Simulation summary

crystal & space group & theory & remark & formation energy [eV per atom] \\
\hline
tetragonal Zr$_{2}$Cd$_{3}$ & P4/nmm & MS-PBEl & doubtful: it includes the strain energy of another functional's geometry & -0.16 \\
BeHg3Te4 & P-43m & PET-MAD-S 1.6 (machine-learned potential) & - & -0.26 \\
MnN & P-62m & DFT-HSE06 & doubtful & 0.15 \\
trigonal SnPbSi & P3m1 & SevenNet-l3i5 (machine-learned potential) & doubtful: it relaxed to a cell whose proportions differ from the given one's by over 8% & 0.27 \\
monoclinic Rb$_{5}$TlC$_{2}$O$_{6}$F$_{2}$ & Pm & DFT-HSE06 & - & -1.89 \\
tetragonal Pd$_{2}$AuCu & P4/mmm & rev-vdW-DF2 & doubtful: it includes the strain energy of another functional's geometry & -0.09 \\
cubic AgIn$_{2}$AlF$_{6}$ & Fm$\bar{3}$m & PET-MAD-S 1.6 (machine-learned potential) & - & -2.51 \\
Rb2AgIrCl6 & I4/m & DFT-PBEsol & - & -1.14 \\